crystal  space group  system  theory  result
IrRu3  Imm2  -  LDA  density of states within about 0.4 eV of the Fermi level 0.820 states/eV per atom
LiBaB3S6  Cc  -  PBE+D3  energy of formation -1.03 eV/atom
ordered NiGe0.5Si0.5 (010)  Pmc21  film 11.5 angstroms in thickness  PBE  mean distance to the nearest neighbour 2.306 Å; distance between the film's outermost nuclei 9.996 Å; shortest distance between two atoms 2.232 Å
C4Ge2Si5Sn  Pm  -  SCAN  density of states within about 0.4 eV of the Fermi level 0.181 states/eV per atom